Simulation summary

DFT-r2SCAN predicts that the neutral S self-interstitial (Sᵢ) in CdZnS₂ (space group P4̄m2) (32-atom supercell, referenced to the pure elements) has a formation energy E_f of 1.72 eV. DFT-HSE06 gives a neutral P vacancy (site 5 of 5) in Ga5AlNP5 (space group Pm) (24-atom cell, from the pure elements) (remark: doubtful: it includes the strain energy of another functional's geometry) a formation energy E_f of 3.48 eV. DFT-r2SCAN predicts that a neutral Ca-on-Ga antisite (Ca_Ga) (site 2 of 3) in Ca₂Cu₃ZnGa₄ (space group P4̄m2) (30-atom supercell, referenced to the pure elements) has a formation energy E_f of 1.28 eV. vdW-DF-C09 predicts that a neutral S vacancy (next to 1 S) in a sheet of AsS2 (30-atom cell, S-rich) (remark: doubtful: it includes the strain energy of another functional's geometry) has a formation energy E_f of 0.80 eV. DFT-r2SCAN predicts that the neutral I self-interstitial (Iᵢ) in SrI₄ (space group P1̄) (in the iodine-rich limit, using a cell of 30 atoms) has a formation energy E_f of 0.80 eV. DFT-PBEsol gives the neutral Sn self-interstitial (Snᵢ) in CuIn₂Sn₂ (space group C2/c) (30-atom supercell, referenced to the pure elements) (remark: doubtful) a formation energy E_f of 0.92 eV. r2SCAN+SOC gives a neutral H interstitial in ZrTa2C3 (space group C2/c) (36-atom cell, from the pure elements) (remark: doubtful: it includes the strain energy of another functional's geometry) a formation energy E_f of 1.72 eV. PET-OMAD-S (machine-learned potential) predicts that a neutral Hg-on-Zn antisite (site 1 of 3) in CdHg3Zn3Te7 (space group R3m) (42-atom cell, from the pure elements) has a formation energy E_f of 0.45 eV.